| Formula | Symmetry | Case | Functional | Remark | Work function φ [eV] |
|---|---|---|---|---|---|
| CeRuSn(0 0 1) slab | No. 12 | 9.6 Å film | r²SCAN+SOC | - | 4.1 |
| Fe5Co4Ge | C2/m | (100) surface, 17.2 Å film | DFT (PBEsol) | - | 4.5 |
| AsCu3Te4(1 1 0) slab | No. 31 | 10.9 Å film | hybrid DFT (HSE06) | - | 5.5 |
| HfMo8Nb2(1 0 0) slab | No. 12 | 7.8 Å film | DFT (PBEsol) | - | 4.0 |
| Al3CuNb2(10-10) slab | No. 194 | 8.8 Å film | mBEEF | - | 4.3 |
| LaPd2Sb2Zr | - | thin film exposing the (11-20) face, about 9 Å thick (on the ordered crystal's own axes), with Gd for the outermost La | DFT (PBEsol) | - | 3.9 |
| C2Cr3(0001) slab | No. 167 | 4.5 Å film | DFT (r2SCAN) | doubtful | 5.6 |
| Ca2MgRh3 | - | thin film exposing the (10-10) face, about 10 Å thick (on the ordered crystal's own axes), with Ba for the outermost Ca | HISS | - | 2.0 |
| BaSr2Au6 | - | (10-10) film, about 7 Å thick ({11-20} on the underlying hexagonal axes), with Pt for the outermost Au | DFT-LDA | - | 4.3 |
| β-LiSn(0 0 1) slab | No. 141 | 17.1 Å film | r²SCAN+SOC | - | 4.0 |
| Sr2HfBiO6 | P21/c | (010) surface, 8.9 Å film | r²SCAN+rVV10 | doubtful: a missing or small moment may come from starting with too little spin, or none | 5.5 |
| B19′ PdTi(0 1 0) slab | - | 13.6 Å film | optB86b-vdW | - | 4.4 |